Compound, Symmetry, Case, Method, Remark, ΔE_sub [eV]
Ba3Ga2Si4, C2/m, "Sn substituting for Ga, 1 in 6", PBEsol, -, 0.40
Ruddlesden-Popper distrontium titanate, I4/mmm, "Co-for-Ti substitution, 1 in 5", PBEsol, -, 7.00
orthorhombic TaIrSi, Pnma, "Bi-for-Ir substitution, 1 in 8", r²SCAN+SOC, -, 7.51
hexagonal WRh3, P63/mmc, "Cd-for-Rh substitution, 1 in 18", WC, doubtful: it includes the strain energy of another functional's geometry, 1.63
monoclinic CsTi5Se8, C2/m, "Bi-for-Se substitution (site 3 of 4), 1 in 16", PBEsol, -, 2.51
HfS3, P21/m, "Nb substituting for Hf, 1 in 12", r²SCAN+D3(BJ), doubtful, 2.06
Mn5Si3-type Zr5Si3, -, "Mo-for-Zr substitution (8-fold site), 1 in 20", PBEsol, -, 0.48
monoclinic Sc6GeSe2S3, C2/m, "Zr-for-Sc substitution (site 2 of 2), 1 in 18", r²SCAN, -, 0.91
tetragonal TiMoAl4, I-4m2, "W-for-Mo substitution, 1 in 4", PBEsol, -, 0.53
orthorhombic TaPd2, Immm, "As-for-Pd substitution, 1 in 18", SevenNet-l3i5 (machine-learned potential), -, 0.23
monoclinic RuCoNi6Si8, Pm, "Ge-for-Si substitution (site 7 of 8), 1 in 16", OFR2, doubtful: it includes the strain energy of another functional's geometry, 0.51
monoclinic MgHg2Te3, Cm, "I-for-Te substitution (next to 2 Hg and 2 Mg), 1 in 18", PET-MAD-S 1.6 (machine-learned potential), -, -0.50